Computed values

Ag2Mg6Pd in P-3m1; DFT-PBEsol (remark: without LO-TO splitting); top zone-centre optical mode 290 cm⁻¹
Hg2Mg2S3Te in Cmmm; DFT-PBEsol; lowest Γ-point phonon frequency excluding acoustic modes (imaginary reported as negative) 38.68 cm⁻¹
TiV4W in F-43m, +1% equibiaxial strain in (001); DFT-r2SCAN; mass per unit volume 8.379 g/cc; nearest-neighbor distance averaged over all atoms 2.606 angstrom; shortest Ti–neighbor distance in the first coordination shell 2.888 angstrom; longest Ti bond length in the first coordination shell 3.038 angstrom; relative change in the (001) interplanar spacing -1.298 %
ZrRuAl2 in F-43m; SCAN+rVV10; formation enthalpy -0.61 eV/atom